Calculated properties

r²SCAN predicts that Ba₂HfF₈ in Pnma has a Ba 5p electron count per atom (filled states) of 5.9, a centre of gravity of the occupied Ba 5p states with respect to the top of the valence band of -8.41 eV, a Hf 5d electron count per atom (filled states) of 1.4, a centre of gravity of the occupied Hf 5d states with respect to the top of the valence band of -2.71 eV, a F 2p electron count per atom (filled states) of 5.7 and a centre of gravity of the occupied F 2p states with respect to the top of the valence band of -1.43 eV.